Simulation summary

Compound  Case  Method  Computed direct gap E$_g$,dir [eV]
TiZr$_2$S$_6$  two-dimensional crystal, +1.2% in-plane uniaxial strain perpendicular to the shortest lattice vector  HSE03  1.313